AgIn4 (I4/mmm) by DFT (r2SCAN) -> a 3.304 angstrom, unit cell dimension c 21.91 angstrom, volumetric mass density 7.879 g/cm³, average nearest-neighbor distance 3.132 angstrom, separation of the closest pair of atoms 3.018 angstrom
FrCuF3 (I4/mcm), Au-on-Cu substitution, substituted fraction x = 1/6 by DFT (r2SCAN) -> a 6.640 angstrom, unit cell dimension c 8.031 angstrom, average nearest-neighbor distance at the 4-coordinate dopant site 2.099 angstrom, change in average atomic volume 2.060 %
L12 TiPt3 (Pm-3m), Pb-on-Ti substitution, substituted fraction x = 1/8 by DFT (r2SCAN) -> a 3.944 angstrom, average nearest-neighbor distance at the 12-coordinate dopant site 2.882 angstrom, change in average atomic volume 1.773 %
B-tantalum pentoxide, Na-on-Ta substitution, substituted fraction x = 1/8 by hybrid DFT (HSE06) -> a 13.03 angstrom, b lattice parameter 4.942 angstrom, unit cell dimension c 5.610 angstrom, average nearest-neighbor distance at the 6-coordinate dopant site 2.251 angstrom, change in average atomic volume 4.633 %